r2SCAN meta-GGA predicts that the (010) surface of Fe2Pd6Cu in Fmmm (10.9 Å film) has a specific surface energy of 1.50 J m⁻².

rev-vdW-DF2 predicts that intermetallic Mg2Sc2Ag3 (10-11) in R-3m (t_film = 8.1 Å) (remark: doubtful: it includes the strain energy of another functional's geometry) has a specific surface energy of 1.19 J m⁻².

MS0 gives the (010) surface of Cd4ZnSeTe4 in Cm (4.5 Å film) (remark: doubtful: it includes the strain energy of another functional's geometry) a specific surface energy of 0.21 J m⁻².

DFT (PBEsol) gives a (110)-oriented surface of nickel bismuth oxide NiBiO4 in I41md (t_film = 4.7 Å) a specific surface energy of 0.67 J m⁻².

HISS gives the (101) surface of CaAuBi2 in P4/nmm (12.6 Å film) (remark: doubtful: it includes the strain energy of another functional's geometry) a specific surface energy of 0.38 J m⁻².

r2SCAN meta-GGA predicts that Co2Ni2GeSi3 (110) in Fmm2 (t_film = 6.6 Å) (remark: doubtful: it includes the strain energy of another functional's geometry) has a specific surface energy of 1.23 J m⁻².

r2SCAN meta-GGA predicts that intermetallic MoRu4Co (11-20) in P-6m2 (t_film = 8.1 Å) has a specific surface energy of 2.93 J m⁻².

PET-OMat-S (machine-learned potential) predicts that intermetallic Y3Co2Ni (110) in P4/mmm (t_film = 4.7 Å) has a specific surface energy of 0.94 J m⁻².